Computed values

With DFT-r2SCAN, we obtain for Zr₃AuZn₂ in No. 123 an electrons per atom (filled shells, Zr 4d) of 3.4, a band centre from the Fermi level (filled shells, Zr 4d) of -1.90 eV, an electrons per atom (filled shells, Au 5d) of 9.5, a band centre from the Fermi level (filled shells, Au 5d) of -5.22 eV, an electrons per atom (filled shells, Zn 3d) of 9.9 and a band centre from the Fermi level (filled shells, Zn 3d) of -7.38 eV.